Computed values

At the r2SCAN+rVV10 level, SiMe3(OMe) adsorbed on bare Rh(111) (coverage 1.01 per nm², intact) shows a minimum O-Rh distance between adsorbate O and surface Rh of 2.31 Å, a largest Si-O bond length change upon adsorption of 0.045 Å, a largest C-O bond length change upon adsorption of 0.022 Å and a largest C-H bond length change upon adsorption of 0.014 Å.